With PBEsol on HSE06 geometries, we obtain for Ga on Zr's site next to Sc on Zr's site in monoclinic ZrO2 (P21/c) (charge -1, spin 1/2, about C1 symmetry, nucleus: Zr with 7 O at 2.05 to 2.28 Å, 2.28 Å from the atom with the most spin) (remark: this charge is never the stable one; the isotropic part is numerically unsure by about 3 MHz; the isotropic part lacks core polarization) an isotropic ⁹¹Zr hyperfine coupling a of 8.41 MHz.
Calculations on Ta on Hf's site next to Y on Hf's site in HfZrO4 (Pc) (polar orthorhombic phase, Hf and Zr in alternate (001) planes, charge +1, spin 1/2, about C1 symmetry, nucleus: Zr with 7 O at 2.04 to 2.26 Å, 3.13 Å from the atom with the most spin) with PBEsol on HSE06 geometries (remark: a lower, rearranged state exists; the isotropic part is numerically unsure by about 3 MHz; the isotropic part lacks core polarization) yield an isotropic ⁹¹Zr hyperfine coupling a of 4.08 MHz.